First-principles data

Al$_2$SeS in R3m, no. 160
functional: the study of doping limits (r2SCAN+rVV10, against HSE06's band edges)
E$_F$ − E$_V$ at the p-type doping limit: -0.06 eV
larger of the n-type and p-type doping limits: -0.06 eV